Computed values

## H at the Σ3 (111)[1-10] symmetric tilt grain boundary of bcc W, Γ = 1/0.70 atoms/nm²
RPBE results
remark: only its sign in r2SCAN was checked against measurements
change in Griffith work of interfacial separation per solute atom (Rice-Wang, negative if embrittling), solute at the energetically preferred site on either fracture surface: -0.49 eV